DD-RSH-CAM predicts that interstitial O (O<sub>i</sub>) in monoclinic arsenic(III) selenide has a shortest O–Se bond length, q = 0 of 1.77 Å and a shortest O–As bond length, q = -2 of 1.74 Å.